Computed values

| Formula | Symmetry | Case | Method | Remark | Result |
|---|---|---|---|---|---|
| carborundum | F-43m | substitutional Be on the Si site at the Si-core 90° Shockley partial, Burgers vector 1/6⟨112⟩, line along ⟨110⟩, glide plane (111), core structure: glide set, with the double-period reconstruction, one defect per 12.3 Å of line | r²SCAN | this method missed its lab check in Si | Eb to the dislocation (Eb > 0 attractive), EF − E_VBM = 0.52 eV 3.26 eV; Eb to the dislocation (Eb > 0 attractive), EF − E_VBM = 1.72 eV 1.16 eV |
| aluminium nitride | P6₃mc | Si_Al at a perfect a-type screw dislocation in the basal plane, Burgers vector 1/3⟨11-20⟩, line along ⟨11-20⟩, core structure: shuffle set, in the middle of a six-membered ring, one defect per 12.4 Å of line | r²SCAN | this method missed its lab check in Si | Eb to the dislocation (q = +1, Eb > 0 attractive) 0.13 eV |
| elemental silicon | Fd-3m | substitutional Ni on the Si site at the 90° Shockley partial dislocation, Burgers vector 1/6⟨112⟩, line along ⟨110⟩, glide plane (111), core structure: glide set, with the single-period reconstruction, one defect per 15.4 Å of line | r²SCAN | this method missed its lab check; the clean core has a lower form, which was corrected for | defect–dislocation interaction energy at EF = Eg/2 above the VBM, attraction counted as positive, charge 0 at the core and -1 in bulk 1.61 eV; Eb to the dislocation (q = 0, Eb > 0 attractive) 1.58 eV; Eb to the dislocation (q = -1, Eb > 0 attractive) 1.51 eV |
| aluminium antimonide | F-43m | S substituting for Sb at the Al core of a 30° Shockley partial, Burgers vector 1/6⟨112⟩, line along ⟨110⟩, glide plane (111), core structure: glide set, with its core atoms paired along the line, one defect per 17.5 Å of line | r²SCAN | this method missed its lab check in Si; includes the potential of a charged line, which depends on the cell | Eb to the dislocation (Eb > 0 attractive), EF − E_VBM = 0.14 eV 0.60 eV; Eb to the dislocation (Eb > 0 attractive), EF − E_VBM = 1 eV 0.60 eV |
| gallium monoarsenide | F-43m | substitutional P on the As site at the As-core 30° Shockley partial, Burgers vector 1/6⟨112⟩, line along ⟨110⟩, glide plane (111), core structure: glide set, with its core atoms paired along the line, one defect per 16.0 Å of line | dielectric-dependent r2SCAN hybrid on r2SCAN geometries | the same calculation in r2SCAN missed its lab check in Si | Eb to the dislocation (q = 0, Eb > 0 attractive) 0.11 eV |
| gallium monophosphide | F-43m | substitutional Zn on the Ga site at the Ga core of a Lomer dislocation, Burgers vector 1/2⟨110⟩, line along ⟨110⟩, glide plane (001), core structure: 5/7 ring, one defect per 15.4 Å of line | dielectric-dependent r2SCAN hybrid on r2SCAN geometries | the same calculation in r2SCAN missed its lab check in Si; may be much too strong, as the cell's other dislocations add to the shear; includes the potential of a charged line, which depends on the cell; the crystal between the cell's cores is strongly sheared | Eb to the dislocation (q = -1, Eb > 0 attractive) 0.06 eV |
| gallium(III) antimonide | F-43m | Fe substituting for Ga at the Sb core of a 90° Shockley partial, Burgers vector 1/6⟨112⟩, line along ⟨110⟩, glide plane (111), core structure: glide set, with the double-period reconstruction, one defect per 17.3 Å of line | HSE06 on r2SCAN geometries | the same calculation in r2SCAN missed its lab check in Si; includes the potential of a charged line, which depends on the cell; an electronic state is unsure | Eb to the dislocation (q = -1, Eb > 0 attractive) 0.62 eV |
| zinc monoxide | P6₃mc | Cu_i at a pure-edge threading dislocation with b = 1/3⟨11-20⟩, Burgers vector 1/3⟨11-20⟩, line along [0001], glide plane (1-100), core structure: 8 ring, one defect per 10.4 Å of line | r²SCAN | this method missed its lab check in Si | Eb to the dislocation (q = +1, Eb > 0 attractive) 1.74 eV |